Simulation summary

## Al2Ge2O7 in P21/c
r2SCAN results
minimum nearest-neighbour distance: 1.709 angstrom

## Na2HOBr in P21/m
HSE06 results
minimum nearest-neighbour distance: 0.961 angstrom

## Zn6S5Se in C2
HSE06 results
minimum nearest-neighbour distance: 2.348 angstrom

## Y3Pt2Ga4 in C2/m
r2SCAN results
minimum nearest-neighbour distance: 2.555 angstrom

## alpha-Bi2Rh
r2SCAN results
minimum nearest-neighbour distance: 2.691 angstrom

## La4RuZn2 in C2/m
r2SCAN results
minimum nearest-neighbour distance: 2.473 angstrom

## Pd8NbTi2 in C2/m
r2SCAN results
minimum nearest-neighbour distance: 2.597 angstrom

## Pd2Co in C2/m
PBEsol results
minimum nearest-neighbour distance: 2.452 angstrom